Calculated properties

low-density a-InGaZnO4 (ρ = 4.75 g/cm³), O atom (neighbours Ga at 1.82 Å (which has 4 O), In at 2.09 Å (4 O), In at 2.13 Å (3 O); 3.35 Å from the defect) at an O vacancy holding one H (charge -1; as H on metal; the missing O was bonded to 1 In, 1 Ga and 1 Zn; nearest metals In at 2.0 Å, Zn at 2.0 Å, Ga at 2.0 Å, Ga at 3.0 Å and Zn at 3.7 Å) / LAK on r²SCAN geometries (remark: such values missed their lab check; a learned potential made the glass; it may ionize in a larger cell; metals trap two of the electrons, and in HSE06 such forms are almost never as stable as charge +1) / quadrupole coupling C_Q of ¹⁷O 3.78 MHz / field-gradient asymmetry η 0.47